Relaxed structures from a DFT study of N on O's site near the interface of amorphous SiO2 on amorphous InGaZnO4

They can include metastable forms and reference structures, such as a clean host or a free molecule. Learned potentials proposed many of the starting structures, and made any amorphous part.

A periodic cell (Ga40In40NO299Si70Zn40, net moment 1 μB), relaxed in HSE06:
490
Lattice="11 11 0 -11 11 0 0 0 26.3236" pbc="T T T"
O -6.234 10.326 0.004
O 4.765 10.325 0.004
Si -1.689 10.083 0.088
Si 9.312 10.081 0.084
O -3.38 9.97 0.169
O 7.621 9.969 0.167
O -1.25 11.556 0.396
O 9.75 11.555 0.394
O -4.285 12.902 0.406
O 6.713 12.903 0.408
O 1.555 7.5 0.521
O 1.556 18.5 0.522
Zn -2.157 2.157 0.587
Zn 0.433 5.812 0.592
Zn -2.156 13.16 0.587
O -6.353 14.766 0.554
O 4.645 14.768 0.561
Zn 0.434 16.811 0.591
O 2.172 2.507 0.72
Ga -4.723 11.163 0.715
Ga 6.277 11.162 0.713
O 2.173 13.507 0.721
O -8.853 10.461 0.811
O 2.146 10.461 0.812
In -5.606 5.807 0.919
In 5.393 5.804 0.912
O -1.473 6.058 0.992
O -1.473 17.057 0.99
O -4.354 7.465 1.116
O 6.647 7.461 1.112
O -1.006 9.055 1.167
O -1.006 20.052 1.162
In -2.384 7.611 1.873
Ga 0.935 8.723 1.92
In -2.384 18.609 1.87
Ga 0.936 19.723 1.919
Zn 3 3.878 1.976
Zn 3.002 14.878 1.981
O -1.945 3.224 2.179
O 1.051 4.735 2.188
In -9.085 12.012 2.197
In 1.915 12.012 2.198
O -1.944 14.224 2.18
O 1.053 15.735 2.188
O -4.945 10.779 2.476
O 6.053 10.781 2.473
O 4.324 5.409 2.672
Zn -6.376 9.386 2.739
Zn 4.621 9.389 2.735
O 4.327 16.41 2.679
O -8.271 8.467 2.843
O 2.724 8.469 2.844
Ga -0.307 3.607 2.862
Ga -0.306 14.608 2.862
O -0.02 7.488 3.088
O -10.244 10.256 3.116
O 0.755 10.257 3.121
O -0.018 18.487 3.088
O -5.002 13.835 3.19
O 5.998 13.837 3.194
O 0.441 2.002 3.302
O -7.481 10.94 3.349
O 0.444 13.004 3.304
O 3.516 10.942 3.351
O -7.873 13.535 3.437
O 3.13 13.536 3.445
Zn -3.137 13.497 3.473
Zn 7.862 13.491 3.467
O -2.831 8.551 3.657
O 8.169 8.552 3.652
Zn 3.667 6.994 3.751
Ga -5.444 15.508 3.794
Ga 5.555 15.507 3.803
Zn 3.669 17.995 3.759
O -3.98 5.607 3.932
Zn 0.807 5.905 3.901
Zn -3.58 10.304 3.853
Zn 7.414 10.302 3.853
O -3.981 16.61 3.925
Zn 0.81 16.905 3.898
In -5.957 12.2 4.017
In 5.041 12.202 4.019
Ga -8.756 9.855 4.159
Ga 2.244 9.855 4.162
O -2.438 11.842 4.241
O 8.558 11.84 4.24
O -5.851 8.212 4.275
O 5.144 8.213 4.266
O -0.636 4.523 4.495
O -0.635 15.525 4.496
In -0.358 0.62 4.65
In -0.354 11.62 4.649
In -1.041 8.165 4.775
In -1.041 19.166 4.772
O 2.424 6.139 4.939
Zn -4.151 7.394 4.86
Zn 6.844 7.397 4.855
O 2.423 17.135 4.94
Ga -8.434 13.206 5.172
Ga 2.57 13.203 5.18
O -4.827 10.889 5.267
O 6.163 10.884 5.263
In -2.582 4.937 5.378
O -9.254 11.563 5.389
O 1.748 11.561 5.399
In -2.582 15.947 5.375
O -6.235 15.577 5.455
O 4.768 15.576 5.466
O -3.69 14.168 5.586
O 7.302 14.163 5.597
O -8.362 9.014 5.709
O 2.641 9.016 5.713
O -0.444 9.841 5.714
O -0.437 20.839 5.71
O -2.396 6.949 5.827
O -2.401 17.958 5.824
O -6.737 12.882 5.903
O 4.269 12.884 5.913
Zn -5.928 9.315 5.981
Zn 5.056 9.316 5.977
O 0.197 7.016 6.103
O 0.196 18.02 6.108
O -0.888 1.87 6.299
O 1.876 3.563 6.253
Zn -0.117 3.66 6.326
Ga 3.157 4.981 6.29
O -0.881 12.866 6.301
O 1.875 14.559 6.259
Zn -0.119 14.66 6.324
Ga 3.156 15.976 6.29
In -3.059 12.257 6.357
In 7.936 12.256 6.36
Ga 1.899 7.531 6.519
Ga 1.899 18.531 6.52
Ga -5.346 14.527 6.739
Ga 5.649 14.512 6.748
O -4.753 7.952 6.969
O 6.233 7.95 6.954
In -8.982 10.49 7.245
O -1.543 4.779 7.283
In 2.015 10.49 7.257
O -1.54 15.791 7.282
O 3.007 6.387 7.45
O 8.189 10.507 7.425
O 2.999 17.378 7.449
Ga -0.984 6.623 7.502
O -2.811 10.521 7.455
Ga -0.977 17.629 7.51
Zn -0.943 9.827 7.594
O -6.741 10.157 7.562
O 4.255 10.156 7.57
Ga -6.484 11.978 7.649
O -4.859 12.845 7.6
O 6.15 12.829 7.621
Zn -0.948 20.828 7.59
O -4.405 4.895 7.691
Ga 4.521 11.975 7.663
O -4.402 15.914 7.671
Ga -3.459 8.857 7.894
Ga 7.527 8.857 7.883
O -6.997 14.902 7.9
O 4.001 14.888 7.907
O 1.588 8.626 8.179
O -8.243 12.269 8.176
O 2.757 12.264 8.184
O 1.606 19.624 8.182
Zn -0.617 1.657 8.327
O -1.771 8.128 8.254
Zn -0.626 12.661 8.33
O -1.78 19.129 8.256
Zn -5.283 6.622 8.394
Zn 5.68 6.633 8.374
O -10.665 10.986 8.417
O 0.327 10.987 8.445
O -2.503 13.232 8.441
Ga 2.41 3.028 8.464
O 8.502 13.205 8.464
Ga 2.404 14.021 8.468
Ga -3.028 4.007 8.605
Ga -3.026 15.034 8.592
O 0.576 3.258 8.744
O 0.571 14.259 8.746
O 0.366 6.16 8.78
O 0.365 17.17 8.797
In 2.283 6.977 9.401
Ga 6.844 12.438 9.434
Ga -4.181 12.49 9.399
In 2.309 17.97 9.398
O -6.629 7.641 9.498
O 4.347 7.648 9.505
O -4.141 9.132 9.599
O 6.846 9.148 9.579
Ga -0.214 4.678 9.659
In -6.239 9.623 9.709
In 4.764 9.624 9.716
O -5.954 11.717 9.669
O 5.047 11.713 9.689
Ga -0.213 15.68 9.665
Zn -6.153 15.117 9.826
Zn 4.847 15.076 9.828
O -2.049 4.89 9.92
O -4.365 14.308 9.922
O 6.641 14.276 9.932
O -2.051 15.893 9.925
Zn 0.927 9.657 9.99
Zn 0.956 20.657 9.979
O -7.857 14.03 10.253
O 3.132 14.016 10.26
O -4.698 6.123 10.428
O -4.745 17.091 10.412
O 3.47 5.574 10.574
O 3.506 16.557 10.563
O -8.119 10.138 10.741
O 2.868 10.126 10.753
O -0.691 10.366 10.85
O 10.342 10.37 10.812
O -3.321 11.742 10.841
In 8.422 9.544 10.893
In -2.647 9.71 10.896
O 7.7 11.669 10.891
In -7.827 12.132 10.999
In 3.169 12.121 11.012
O 1.386 8.007 11.096
O 1.439 19.007 11.092
Ga -3.056 5.84 11.211
Ga -3.082 16.877 11.193
O 0.536 4.977 11.323
Ga -6.21 6.732 11.313
Ga 4.764 6.737 11.31
O 0.548 15.969 11.326
O -1.214 2.527 11.418
O -1.214 13.529 11.447
N -1.93 18.396 11.419
Zn 2.367 4.281 11.525
Zn 2.383 15.287 11.526
O -2.011 7.27 11.673
Ga -0.399 0.91 11.8
Ga -0.406 11.911 11.849
In -3.243 13.692 11.794
In 7.757 13.671 11.793
O 1.3 1.601 11.979
O 1.297 12.584 11.995
O -6.238 8.482 12.063
O 4.754 8.472 12.081
In 0.133 6.909 12.348
O 5.737 13.5 12.347
In 0.12 17.928 12.295
O -5.254 13.515 12.356
Zn -0.421 3.84 12.62
O -3.39 4.638 12.57
Zn -0.42 14.863 12.632
O -3.399 15.677 12.559
In -8.287 8.903 12.728
In 2.696 8.917 12.732
O 7.582 9.396 12.83
O -3.423 9.491 12.803
O 4.571 5.717 13.081
O 3.628 12.139 13.078
O -7.37 12.153 13.064
O 4.573 16.708 13.071
O 2.195 6.864 13.391
O 9.947 11.044 13.369
O -1.058 11.055 13.415
O 2.192 17.857 13.386
O 2.463 4.177 13.459
Zn -2.487 7.906 13.527
Ga -5.236 9.205 13.525
Ga 5.75 9.185 13.548
Si 5.144 12.535 13.536
Si -5.861 12.553 13.543
O 2.468 15.169 13.459
O 5.949 11.117 13.617
Zn 7.919 11.218 13.556
O -0.786 16.538 13.646
O -0.745 5.497 13.654
O -0.596 8.392 13.691
O -5.057 11.143 13.663
Zn -3.08 11.219 13.718
O -0.596 19.394 13.7
O -9.617 10.123 13.753
O 1.375 10.13 13.763
Si 3.122 5.627 13.901
In -5.031 15.237 13.874
In 5.975 15.224 13.886
Si 3.125 16.624 13.894
Zn -2.462 19.051 13.853
In 1.922 2.069 13.988
O -2.755 13.113 13.99
In 1.922 13.062 13.997
O 8.242 13.087 13.969
O -0.131 2.679 14.146
Si -0.16 9.879 14.147
Si -0.151 20.898 14.13
O -0.123 13.709 14.158
O -4.324 7.788 14.412
O 6.658 7.823 14.548
O -6.904 9.23 14.513
O 4.083 9.227 14.523
O 5.168 13.529 14.78
O -5.861 13.558 14.777
Si -1.533 2.535 14.954
Si -1.522 13.551 14.97
Si -1.243 5.442 15.188
Si -1.232 16.451 15.194
O -2.339 6.636 15.409
O -1.918 4.013 15.51
O -4.647 5.323 15.508
O 3.416 5.646 15.492
O -1.906 15.029 15.532
O -4.639 16.296 15.521
O 3.424 16.642 15.482
O -2.341 17.643 15.461
Si -3.983 6.74 15.619
O -0.642 10.024 15.703
Si -3.998 17.711 15.697
O -0.667 21.028 15.678
O -8.875 13 15.957
O 2.126 12.98 15.964
O 0.023 5.67 16.145
Si -6.93 9.697 16.079
Si 4.075 9.693 16.089
O 0.045 16.679 16.134
O -1.297 1.54 16.199
O -1.276 12.546 16.204
O -5.614 10.609 16.286
O 5.381 10.624 16.271
O -8.244 10.511 16.514
O 2.758 10.491 16.543
O -3.103 10.779 16.489
O 7.892 10.75 16.528
Si -1.496 11.01 16.651
Si 9.492 11.008 16.651
Si 3.577 5.118 17.019
O -4.329 7.398 17.049
Si 3.601 16.122 17.009
O -6.757 8.459 17.085
O 4.286 8.455 17.087
Si -8.516 12.001 17.134
Si 2.481 11.986 17.146
O 4.397 14.741 17.067
O -6.605 14.751 17.073
O 6.682 7.311 17.153
Si -4.488 11.199 17.256
Si 6.502 11.192 17.263
O -4.683 12.797 17.409
O 6.316 12.789 17.423
O 2.079 4.939 17.625
Si 0.568 5.505 17.64
O 2.103 15.962 17.627
Si 0.586 16.509 17.634
Si -5.723 7.501 17.867
Si 5.262 7.48 17.917
Si -6.037 13.536 17.941
Si 4.961 13.531 17.946
O 4.413 6.117 17.987
O -7.204 12.422 18.002
O 3.791 12.419 18.013
O 4.465 17.117 17.956
O -1.063 10.762 18.176
O 9.96 10.756 18.165
O -9.714 11.941 18.214
O 1.278 11.928 18.221
O 0.56 6.993 18.284
O 0.553 17.995 18.282
O -0.416 4.545 18.5
O -0.395 15.539 18.487
O -4.544 10.546 18.735
O 6.422 10.529 18.737
Si -0.06 0.707 19.037
Si -0.07 11.704 19.045
O -0.909 2.062 19.279
O -5.259 8.084 19.314
O -0.91 13.065 19.283
O 5.706 8.077 19.362
O -5.657 14.096 19.419
O 5.339 14.095 19.422
O 2.584 8.116 19.609
O 2.585 19.107 19.599
Si 1.145 7.381 19.722
Si 1.142 18.382 19.72
Si -0.662 3.57 19.762
Si -0.653 14.574 19.756
Si -5.142 9.607 19.895
Si 5.839 9.609 19.916
O -6.67 9.956 20.322
O 4.319 9.967 20.356
O 3.111 3.992 20.457
O 0.153 8.391 20.5
O -10.71 11.029 20.451
O 0.277 11.024 20.457
O 3.115 15.008 20.461
O 0.156 19.397 20.496
O 1.347 6.028 20.566
O 1.336 17.03 20.568
O 0.643 3.523 20.699
O -1.901 4.09 20.688
O 0.65 14.522 20.696
Si -6.306 14.844 20.674
Si 4.696 14.845 20.677
O -1.89 15.101 20.681
O 5.244 5.358 20.868
Si -7.679 8.821 20.858
Si 3.312 8.823 20.877
O 5.258 16.355 20.87
Si 1.767 4.577 21.102
Si 1.767 15.581 21.104
O -4.289 9.776 21.246
Si 0.596 9.718 21.33
O 6.712 9.787 21.252
Si 0.605 20.723 21.325
O -6.957 7.656 21.734
O -8.827 9.573 21.709
O 2.161 9.57 21.724
O 4.032 7.655 21.752
O -6.031 14.004 22.023
O 4.966 14.002 22.026
Si -5.995 6.404 22.069
Si 5 6.404 22.073
Si -2.186 3.959 22.273
Si -2.181 14.963 22.265
O -4.534 6.957 22.426
O 6.464 6.956 22.422
O -3.456 14.022 22.527
O 7.538 14.022 22.539
O 1.91 4.735 22.696
O -0.189 9.815 22.715
O 1.905 15.737 22.698
O -0.182 20.818 22.709
O -2.112 8.034 22.834
Si -4.254 10.36 22.772
Si 6.749 10.365 22.779
O -2.112 19.038 22.829
O -4.928 11.827 22.873
O 6.07 11.828 22.887
O -0.851 3.429 23.009
O -2.471 5.408 22.991
Si -4.887 13.423 22.993
Si 6.107 13.425 23.002
O -0.85 14.432 23.005
O -2.471 16.411 22.984
O -2.675 10.598 23.087
O 8.33 10.603 23.088
Si -3.153 6.873 23.21
Si -3.153 17.877 23.205
O 4.362 5.566 23.332
O 4.358 16.57 23.326
Si -1.58 9.467 23.403
Si 9.426 9.469 23.398
O -4.909 9.358 23.83
O 6.096 9.357 23.832
Si 2.913 5.07 23.898
Si 2.911 16.071 23.898
O -5.214 13.884 24.514
O 5.776 13.889 24.52
Si -0.441 3.461 24.578
Si -0.44 14.463 24.575
O 2.362 6.355 24.732
O 2.362 17.356 24.733
O 0.727 2.378 24.833
O 2.96 3.706 24.785
O -3.421 6.913 24.818
O 0.728 13.38 24.832
O 2.96 14.708 24.786
O -3.419 17.913 24.813
O -1.32 9.409 24.986
O -1.315 20.41 24.982
O -8.169 9.096 25.075
O 2.828 9.096 25.075
O -8.026 11.934 25.1
O 2.973 11.934 25.102
O -0.119 4.952 25.171
O -0.118 15.954 25.168
O -1.872 3.195 25.33
O -1.87 14.196 25.328
Si 2.24 2.378 25.426
Si 2.24 13.379 25.427
In -2.305 5.279 25.645
In -4.814 8.455 25.623
In 6.187 8.453 25.623
In -2.304 16.28 25.641
Si 2.751 7.589 25.709
Si 2.752 18.59 25.71
Si -7.838 10.494 25.878
Si 3.161 10.494 25.878
Si -5.051 14.219 26.085
Si 5.946 14.221 26.091
O -6.695 7.29 26.186
O 4.304 7.29 26.184
O -4.13 4.56 26.317
O -4.128 15.559 26.311

A periodic cell (Ga40In40NO299Si70Zn40, charge -1), relaxed in HSE06:
490
Lattice="11 11 0 -11 11 0 0 0 26.3236" pbc="T T T"
Si -1.688 10.076 0.087
Si 9.312 10.076 0.087
O -3.377 9.966 0.167
O 7.622 9.967 0.168
O -1.248 11.551 0.386
O 9.754 11.55 0.388
O -4.282 12.898 0.401
O 6.72 12.899 0.405
O 1.553 7.5 0.523
O -6.35 14.763 0.549
O 1.553 18.498 0.52
Zn 0.434 5.807 0.597
Zn -2.155 13.154 0.594
Zn 8.846 13.151 0.593
O 4.651 14.762 0.555
Zn 0.434 16.806 0.602
O 2.176 2.509 0.717
Ga -4.721 11.159 0.716
Ga 6.278 11.16 0.716
O 2.179 13.51 0.722
O -8.836 10.473 0.807
O 2.16 10.472 0.81
In -5.607 5.799 0.92
In 5.394 5.799 0.919
O -1.473 6.054 0.988
O -1.472 17.052 0.993
O -4.35 7.453 1.111
O 6.654 7.451 1.109
O -1.008 9.048 1.167
O -1.008 20.046 1.165
In -2.383 7.602 1.878
Ga 0.927 8.709 1.934
In -2.38 18.601 1.884
Ga 0.926 19.707 1.933
Zn 2.989 3.878 1.985
Zn 2.987 14.881 1.994
O -1.959 3.221 2.18
O 1.041 4.731 2.191
In -9.089 12.01 2.197
In 1.914 12.011 2.2
O -1.958 14.217 2.185
O 1.043 15.731 2.195
O -4.953 10.769 2.47
O 6.046 10.775 2.471
O 4.312 5.4 2.669
Zn -6.385 9.38 2.748
O 4.316 16.401 2.674
O -8.287 8.462 2.845
O 2.712 8.463 2.848
Zn 4.618 9.384 2.752
Ga -0.32 3.603 2.864
Ga -0.318 14.602 2.867
O -0.038 7.477 3.091
O -10.25 10.252 3.11
O 0.75 10.251 3.116
O -0.04 18.478 3.091
O -5.019 13.825 3.18
O 5.985 13.829 3.189
O 0.423 1.992 3.288
O -7.489 10.933 3.349
O 0.427 12.991 3.29
O 3.51 10.935 3.351
O -7.889 13.527 3.437
O 3.116 13.529 3.447
Zn -3.15 13.493 3.485
Zn 7.85 13.491 3.477
O -2.839 8.548 3.653
O 8.16 8.555 3.653
Zn 3.655 6.986 3.755
Ga -5.457 15.496 3.794
Ga 5.546 15.5 3.803
Zn 3.652 17.986 3.757
O -3.989 5.599 3.924
Zn 0.79 5.897 3.916
Zn -3.595 10.296 3.86
Zn 7.402 10.3 3.865
O -3.996 16.6 3.919
Zn 0.783 16.899 3.928
In -5.967 12.193 4.021
In 5.032 12.197 4.024
Ga -8.768 9.857 4.166
Ga 2.235 9.856 4.168
O -2.449 11.83 4.242
O 8.548 11.837 4.246
O -5.864 8.197 4.268
O 5.134 8.197 4.267
O -0.652 4.518 4.494
O -0.65 15.514 4.497
In -0.363 11.614 4.648
In -0.365 0.618 4.651
In -1.056 8.161 4.781
In -1.056 19.169 4.782
O 2.412 6.132 4.939
Zn -4.166 7.387 4.859
Zn 6.832 7.388 4.863
O 2.415 17.125 4.938
Ga -8.442 13.203 5.178
Ga 2.564 13.199 5.188
O -4.854 10.868 5.261
O 6.137 10.867 5.258
In -2.598 4.936 5.386
O -9.259 11.555 5.385
O 1.743 11.554 5.393
In -2.601 15.936 5.381
O -6.25 15.567 5.453
O 4.759 15.573 5.465
O -3.702 14.149 5.567
O 7.291 14.157 5.587
O -8.364 9.005 5.707
O 2.634 9.008 5.712
O -0.432 9.831 5.712
O -0.422 20.835 5.711
O -2.418 6.951 5.822
O -2.414 17.947 5.806
O -6.744 12.881 5.902
O 4.265 12.885 5.915
Zn -5.957 9.3 5.983
Zn 5.043 9.304 5.988
O 0.183 7.006 6.102
O 0.189 18.007 6.093
O 1.863 3.565 6.241
O 1.865 14.56 6.248
O -0.883 1.866 6.299
Zn -0.124 3.659 6.334
Ga 3.146 4.976 6.295
O -0.883 12.857 6.298
Zn -0.127 14.654 6.339
Ga 3.147 15.974 6.294
In -3.058 12.255 6.365
In 7.944 12.266 6.371
Ga 1.884 7.527 6.522
Ga 1.886 18.529 6.529
Ga -5.365 14.513 6.74
Ga 5.632 14.503 6.75
O -4.773 7.94 6.964
O 6.226 7.941 6.954
O -1.548 4.781 7.276
In -8.999 10.483 7.251
In 2.006 10.482 7.26
O -1.548 15.784 7.27
O 2.99 6.382 7.45
O -2.812 10.495 7.419
O 8.184 10.496 7.391
Ga -0.986 6.614 7.514
O 2.992 17.376 7.451
Ga -0.983 17.62 7.505
Zn -0.947 9.813 7.592
O -6.762 10.148 7.566
O 4.238 10.15 7.575
O -4.871 12.828 7.592
O 6.14 12.819 7.617
O -4.4 15.899 7.644
Zn -0.956 20.824 7.594
O -4.412 4.891 7.679
Ga -6.498 11.966 7.653
Ga 4.507 11.967 7.674
Ga -3.473 8.845 7.884
Ga 7.517 8.859 7.887
O -7.008 14.902 7.903
O 3.989 14.884 7.906
O 1.567 8.618 8.174
O -8.259 12.272 8.159
O 2.737 12.267 8.165
O -1.788 19.125 8.221
O 1.587 19.616 8.175
Zn -0.624 1.655 8.342
O -1.784 8.118 8.252
Zn -0.634 12.653 8.336
Zn -5.3 6.614 8.398
Zn 5.688 6.632 8.39
O -10.679 10.982 8.428
O 0.316 10.978 8.445
O -2.516 13.213 8.425
O 8.497 13.214 8.442
Ga 2.409 3.024 8.485
Ga 2.39 14.02 8.474
Ga -3.048 4.005 8.612
Ga -3.042 15.018 8.591
O 0.572 3.256 8.747
O 0.554 14.256 8.727
O 0.36 6.154 8.787
O 0.363 17.154 8.774
In 2.277 6.978 9.405
Ga 6.824 12.436 9.425
Ga -4.206 12.479 9.399
In 2.291 17.965 9.408
O -6.643 7.637 9.499
O 4.333 7.649 9.506
O -4.154 9.139 9.585
O 6.833 9.145 9.575
Ga -0.219 4.672 9.667
In -6.259 9.617 9.724
In 4.762 9.621 9.742
O -5.974 11.709 9.665
O 5.015 11.719 9.684
Ga -0.234 15.676 9.657
Zn -6.155 15.134 9.847
Zn 4.829 15.066 9.843
O -2.054 4.888 9.91
O -4.382 14.291 9.902
O 6.624 14.276 9.927
O -2.067 15.863 9.915
Zn 0.92 9.657 10.003
Zn 0.933 20.658 10.002
O -7.859 14.022 10.264
O 3.108 14.018 10.261
O -4.697 6.132 10.432
O -4.778 17.049 10.388
O 3.445 5.574 10.581
O 3.51 16.552 10.562
O -8.139 10.137 10.74
O 2.853 10.127 10.756
O 10.322 10.357 10.838
O -3.331 11.739 10.832
O 7.687 11.663 10.843
In 8.408 9.47 10.945
In -2.658 9.713 10.881
O -0.702 10.365 10.85
In -7.844 12.126 11.025
In 3.151 12.124 11.024
O 1.376 8.003 11.099
O 1.413 18.996 11.088
Ga -3.059 5.821 11.214
Ga -3.078 16.916 11.181
O 0.52 4.964 11.334
Ga -6.214 6.733 11.318
Ga 4.758 6.734 11.312
O 0.534 15.976 11.305
O -1.228 2.506 11.442
O -1.221 13.519 11.441
Zn 2.355 4.271 11.536
Zn 2.359 15.309 11.525
N -2.063 18.404 11.599
O -2.013 7.252 11.674
Ga -0.418 0.883 11.839
In 7.742 13.61 11.808
In -3.25 13.701 11.777
Ga -0.414 11.909 11.858
O 1.282 1.6 11.992
O 1.286 12.581 11.997
O -6.254 8.49 12.059
O 4.752 8.484 12.069
In -0.025 17.973 12.226
O -5.263 13.498 12.334
In 0.13 6.901 12.354
O 5.724 13.505 12.357
O -3.414 15.661 12.529
Zn -0.449 3.831 12.631
O -3.376 4.605 12.56
Zn -0.431 14.868 12.617
In -8.327 8.876 12.75
In 2.701 8.907 12.737
O -3.438 9.492 12.784
O 7.541 9.529 12.87
O 4.565 5.708 13.069
O -7.376 12.16 13.084
O 3.606 12.165 13.085
O 4.592 16.713 13.069
O 2.192 6.856 13.391
O -1.067 11.041 13.416
O 9.953 11.055 13.426
O 2.221 17.863 13.383
O 2.457 4.167 13.467
Zn -2.495 7.913 13.51
Ga -5.248 9.208 13.52
Ga 5.764 9.214 13.547
Si -5.859 12.561 13.539
O 2.48 15.179 13.456
Zn -2.507 18.887 13.498
Si 5.117 12.565 13.56
O -0.734 16.512 13.647
O -0.753 5.497 13.665
O -0.607 8.383 13.697
O -5.063 11.143 13.669
Zn -3.088 11.224 13.697
O 5.907 11.162 13.709
Zn 7.913 11.215 13.728
O -9.611 10.15 13.763
O 1.369 10.111 13.761
O -0.576 19.392 13.753
Si 3.122 5.617 13.896
In 5.989 15.24 13.88
In -5.005 15.251 13.875
Si 3.138 16.635 13.89
In 1.9 2.044 13.999
O -2.757 13.112 13.987
In 1.918 13.098 14.001
O 8.233 13.1 14.02
Si -0.164 9.87 14.147
O -0.128 13.69 14.14
O -0.136 2.696 14.174
Si -0.147 20.884 14.163
O -4.314 7.798 14.416
O 6.647 7.781 14.444
O -6.902 9.223 14.524
O 4.085 9.227 14.523
O -5.833 13.569 14.771
O 5.119 13.587 14.782
Si -1.531 2.551 14.99
Si -1.523 13.555 14.962
Si -1.236 5.454 15.202
Si -1.225 16.465 15.178
O -2.326 6.652 15.431
O -2.333 17.644 15.422
O -1.912 4.031 15.546
O -4.629 5.334 15.509
O 3.423 5.644 15.486
O -1.891 15.032 15.524
O -4.634 16.315 15.524
O 3.443 16.64 15.482
Si -3.971 6.752 15.624
Si -3.976 17.739 15.632
O -0.639 10.023 15.707
O -0.601 21.062 15.729
O -8.874 12.999 15.97
O 2.116 12.997 15.974
O 0.042 5.68 16.147
Si -6.928 9.697 16.085
Si 4.07 9.688 16.088
O 0.044 16.685 16.14
O -1.289 1.564 16.242
O -1.277 12.548 16.201
O -5.613 10.61 16.293
O 5.389 10.59 16.308
O -8.241 10.51 16.525
O 2.759 10.506 16.53
O -3.099 10.775 16.498
O 7.908 10.769 16.503
Si -1.493 11.013 16.648
Si 9.512 11.019 16.668
Si 3.6 5.123 17.011
Si 3.607 16.127 17.009
O -4.325 7.409 17.053
O 6.68 7.382 17.074
O 4.243 8.444 17.09
O -6.755 8.465 17.101
Si -8.519 11.996 17.143
Si 2.483 11.995 17.143
O -6.606 14.741 17.069
O 4.402 14.748 17.085
Si -4.484 11.197 17.258
Si 6.521 11.188 17.262
O -4.683 12.794 17.415
O 6.318 12.786 17.411
O 2.104 4.963 17.635
Si 0.587 5.513 17.64
O 2.109 15.974 17.628
Si 0.589 16.518 17.631
Si -5.719 7.504 17.872
Si 5.28 7.492 17.874
Si -6.038 13.532 17.942
Si 4.967 13.527 17.945
O 4.463 6.111 17.968
O -7.208 12.421 18.015
O 3.795 12.42 18.012
O 4.472 17.12 17.961
O -1.058 10.768 18.175
O 9.934 10.767 18.199
O -9.719 11.929 18.224
O 1.288 11.926 18.23
O 0.561 7 18.289
O 0.56 18.001 18.29
O -0.392 4.547 18.502
O -0.384 15.546 18.495
O -4.539 10.546 18.74
O 6.47 10.545 18.748
Si -0.065 11.707 19.045
Si -0.063 0.707 19.055
O -0.899 2.069 19.301
O -5.253 8.082 19.322
O 5.734 8.083 19.325
O -0.901 13.07 19.285
O -5.653 14.097 19.418
O 5.353 14.082 19.425
O 2.594 8.12 19.603
O 2.595 19.113 19.605
Si 1.156 7.387 19.722
Si 1.154 18.384 19.723
Si -0.649 3.58 19.766
Si -0.644 14.578 19.757
Si -5.132 9.605 19.899
Si 5.866 9.604 19.901
O -6.656 9.957 20.336
O 4.343 9.964 20.337
O 3.12 3.996 20.467
O 0.167 8.396 20.505
O -10.705 11.03 20.468
O 0.276 11.028 20.462
O 3.123 14.997 20.457
O 0.169 19.396 20.507
O 1.361 6.036 20.569
O 1.356 17.032 20.57
O 0.652 3.533 20.709
O -1.888 4.106 20.69
O 0.657 14.524 20.701
Si -6.297 14.844 20.674
Si 4.704 14.836 20.675
O -1.882 15.102 20.685
O 5.255 5.357 20.87
Si -7.668 8.822 20.864
Si 3.33 8.83 20.863
O 5.262 16.347 20.871
Si 1.777 4.585 21.107
Si 1.779 15.58 21.102
O -4.272 9.775 21.246
Si 0.611 9.724 21.331
O 6.725 9.767 21.25
Si 0.617 20.721 21.335
O -6.949 7.651 21.738
O 4.046 7.66 21.741
O -8.815 9.574 21.718
O 2.181 9.585 21.711
O -6.019 14 22.021
O 4.971 13.995 22.026
Si -5.986 6.399 22.069
Si 5.009 6.407 22.069
Si -2.178 3.961 22.273
Si -2.172 14.961 22.267
O -4.522 6.952 22.417
O 6.474 6.956 22.42
O -3.445 14.016 22.528
O 7.546 14.022 22.531
O 1.913 4.745 22.701
O -0.169 9.81 22.721
O 1.921 15.736 22.695
O -0.167 20.808 22.723
O -2.099 8.031 22.831
Si -4.238 10.357 22.772
Si 6.762 10.355 22.773
O -2.101 19.031 22.83
O -4.914 11.822 22.878
O 6.085 11.82 22.875
O -0.847 3.426 23.01
O -2.465 5.406 22.999
Si -4.877 13.42 22.994
Si 6.117 13.417 22.996
O -0.842 14.431 23.01
O -2.466 16.407 22.987
O -2.658 10.596 23.084
O 8.342 10.596 23.081
Si -3.145 6.875 23.21
Si -3.146 17.873 23.207
O 4.366 5.575 23.33
O 4.371 16.57 23.331
Si -1.565 9.462 23.403
Si 9.435 9.462 23.402
O -4.89 9.349 23.826
O 6.111 9.351 23.832
Si 2.919 5.077 23.901
Si 2.921 16.075 23.899
O -5.207 13.885 24.512
O 5.787 13.877 24.516
Si -0.434 3.459 24.579
Si -0.434 14.463 24.58
O 2.368 6.36 24.736
O 2.368 17.362 24.727
O 0.737 2.379 24.828
O 2.967 3.711 24.783
O -3.416 6.915 24.816
O 0.736 13.382 24.833
O 2.967 14.713 24.788
O -3.415 17.911 24.813
O -1.314 9.4 24.986
O -1.317 20.4 24.985
O -8.168 9.098 25.075
O 2.831 9.098 25.077
O -8.015 11.939 25.093
O 2.982 11.94 25.096
O -0.113 4.951 25.169
O -0.113 15.954 25.171
O -1.862 3.191 25.334
O -1.862 14.193 25.334
Si 2.249 2.381 25.425
Si 2.249 13.383 25.429
In -2.302 5.276 25.641
In -4.813 8.453 25.626
In 6.191 8.452 25.628
In -2.302 16.277 25.645
Si 2.753 7.594 25.716
Si 2.752 18.592 25.712
Si -7.829 10.499 25.872
Si 3.17 10.499 25.875
Si -5.046 14.216 26.085
Si 5.952 14.216 26.087
O -6.697 7.29 26.191
O 4.305 7.293 26.193
O -4.127 4.558 26.306
O -6.222 10.325 26.306
O 4.776 10.327 26.31
O -4.124 15.556 26.312
